Q: What does r2SCAN+rVV10 give for orthorhombic Ag2GeO3(010) covered by rhombohedral InGaZnO4(11-20)?
A: The interface separation energy is 1.46 J/m^2, the minimum atom–atom distance between film and substrate is 1.77 Å and the interfacial dipole shift is 0.05 eV.

Task: estimate the r2SCAN+rVV10 result for trigonal ZrS2(0001) covered by cubic Nb3Ge(111) (remark: this method failed a lab check: work of separation).
Answer: interface separation energy 2.13 J/m^2

Q: What does r2SCAN+rVV10 give for cubic SrHg(111) covered by trigonal IrGe4(0001)?
A: The interface separation energy is 1.83 J/m^2, the minimum atom–atom distance between film and substrate is 2.72 Å and the contact potential difference Φ(film) − Φ(substrate) is 1.51 eV.

Q: What does r2SCAN+rVV10 give for orthorhombic AlGaN2(010) [wurtzite (10-10)] covered by orthorhombic Si2N2O(110)?
A: The interface separation energy is 1.74 J/m^2, the minimum atom–atom distance between film and substrate is 1.77 Å and the interfacial dipole shift is 0.60 eV.